First-principles data

Task: estimate the PBEsol result for Ca₃NbO₉SrTa (P3m1).
Answer: average volume per atom 14.9 Å³/atom

Q: What does r2SCAN give for O₆P₂Ra (P3̄1m)?
A: The average volume per atom is 12.2 Å³/atom.